Calculated properties

| formula | case | functional | remark | mol. frac. at temp. where VP is 1 Torr |
|---|---|---|---|---|
| gaseous InC4H12Sb in the saturated vapor over solid In3(C2H6Sb)3(Me)6 (C2H6Sb has SMILES [CH3][Sb-][CH3]) | molecular crystal, space group P21/c, 4 formula units per primitive cell | PBE0-D4//rev-vdW-DF2 | the same calculation in rev-vdW-DF2 missed its lab check on differences between like compounds; melting and decomposition are ignored; this method overstates metal-organics' vapor pressures, on average over tenfold; a very soft mode may overstate the entropy and pressure | 1.1e-05 |
| gaseous AlC8H22N3 in the saturated vapor over solid Al2(NHtBu)2(NMe2)4 | molecular crystal, space group P21/c, 2 formula units per primitive cell | r2SCAN-D4//rev-vdW-DF2 | the same calculation in rev-vdW-DF2 missed its lab check on differences between like compounds; melting and decomposition are ignored; this method overstates metal-organics' vapor pressures, on average over tenfold | 2.2e-09 |
| gaseous Hg2I4 in the saturated vapor over solid HgI2 | layered structure, space group I41/amd, 8 formula units per primitive cell | rev-vdW-DF2 | this method missed its lab check on differences between like compounds; melting and decomposition are ignored; this functional's sublimation energies depend on the pseudopotentials | 2.9e-05 |
| gaseous InC13H27O2 in the saturated vapor over solid In2(C5H9O2)2(C4H9)4 (C5H9O2 has SMILES [O-]CC1CCCO1, C4H9 has SMILES [CH2-]C(C)C) | molecular crystal, space group P-1, 1 formula unit per primitive cell, hypothetical packing copied from the Al analogue | r2SCAN+rVV10//rev-vdW-DF2 | the same calculation in rev-vdW-DF2 missed its lab check on differences between like compounds; melting and decomposition are ignored | 0.0081 |
| gaseous Bi2(Et)4 in the saturated vapor over solid Bi2(Et)4 | molecular crystal, space group P21/c, 2 formula units per primitive cell | rev-vdW-DF2 | this method missed its lab check on differences between like compounds; melting and decomposition are ignored; this method overstates metal-organics' vapor pressures, on average over tenfold; this functional's sublimation energies depend on the pseudopotentials | 1 |
| gaseous In2(C2H6NO)2(Et)4 in the saturated vapor over solid In2(C2H6NO)2(Et)4 (C2H6NO has SMILES NCC[O-]) | molecular crystal, space group P21/c, 2 formula units per primitive cell, hypothetical packing copied from the Al analogue | PBE0-D4//rev-vdW-DF2 | the same calculation in rev-vdW-DF2 missed its lab check on differences between like compounds; melting and decomposition are ignored; this method overstates metal-organics' vapor pressures, on average over tenfold | 1 |
| gaseous Mn2(C4H14NSi2)4 in the saturated vapor over solid Mn2(C4H14NSi2)4 (C4H14NSi2 has SMILES C[SiH](C)[N-][SiH](C)C) | molecular crystal, space group P-1, 1 formula unit per primitive cell | r2SCAN-D4//rev-vdW-DF2 | the same calculation in rev-vdW-DF2 missed its lab check on differences between like compounds; melting and decomposition are ignored; this method overstates metal-organics' vapor pressures, on average over tenfold; the crystal's bond lengths may be wrong, to judge by measurements; a very soft mode may overstate the entropy and pressure | 0.99 |